Calculated properties

HfN$_{7}$Ti$_{6}$ [R-3] | r2SCAN | magnetic moment: 0.0 μB per atom
AuPd$_{2}$ [I4/mmm] | r2SCAN with the RPA's correction | mean energy of a set of vacancies with the RPA's correction: 1.50 eV
Fe$_{13}$Ga$_{3}$ (100) [Amm2] | r2SCAN | adsorption energy of whole NH3 in r2SCAN: -0.61 eV
orthorhombic CaVO3 [Pnma], (120) surface | r2SCAN+U+rVV10 | surface energy: 1.2 J/m²
TbNi4Cu [P-6m2] | r2SCAN | shear modulus: 73 GPa | Young's modulus: 189 GPa
HfTe$_{5}$ [Cmcm] | r2SCAN+D4 | density: 6.62 g/cm³ | energy above competing phases: -13 meV/atom | states at Fermi level: 0.03 per eV per atom; vs expt.: density 6.806 g/cm³ (298 K, pycnometry)
B$_{8}$GaNi$_{9}$ [Cmcm], Ni self-interstitial ($\mathrm{Ni_{i}}$) | r2SCAN | binding energy of one added Ni atom: -1.77 eV | volume that one added Ni atom takes up: 12.4 Å³ | change of the cell's net moment with one Ni atom added: 0.00 μB
B$_{2}$Gd$_{2}$GeO$_{8}$ [P2$_{1}$/c] | r2SCAN+U, at the ground state's structure | estimated depth of Ce³⁺'s 5d level below the conduction band: 0.88 eV
La8Ti8NbSb7O48 [P312] | HSE06 | volume: 14 Å³ per atom
AsCu$_{3}$Te$_{4}$ [I-42m], Ar at an interstitial site ($\mathrm{Ar_{i}}$) | r2SCAN+rVV10 (remark: with the framework broken) | binding energy of one added Ar atom: -2.56 eV
hexagonal Ge2Sb2Te5 [P-3m1] | HSE06+D3 | formation energy: -0.1 eV per atom; vs expt.: formation enthalpy -96.16 kJ/mol, or -0.1107 eV/atom (layered tetradymite-like, 298 K, silver-saturated, extrapolated from 455-505 K, EMF of galvanic cells)
CaLa2TiO6 [P21/c] | HSE06 | theoretical band gap: 5.0 eV
Bi$_{3}$Ca$_{5}$O [P6$_{3}$/mcm] | r2SCAN | density: 5.77 g/cm³ | energy above competing phases: 108 meV/atom | cohesive energy: 3.68 eV/atom | states at Fermi level: 0.58 per eV per atom
cubic Laves phase Ir$_{2}$La (211) | r2SCAN | surface energy: 1.8 J/m²
C$_{3}$N$_{6}$Sm$_{2}$ [C2/m] | r2SCAN (remark: 4f moments left out) | magnetic moment: 0.0 μB per atom
ordered SrSe$_{0.2}$S$_{0.8}$ [I4/mmm] | r2SCAN | formation energy: -2.4 eV per atom